Simulation summary

tetragonal BaAl2ZrO6 (#123); DFT-PBEsol; heat of formation -2.98 eV atom⁻¹
rhombohedral Hf2Nb3N5 (#166); DFT-PBEsol (remark: doubtful: it includes the strain energy of another functional's geometry); heat of formation -1.71 eV atom⁻¹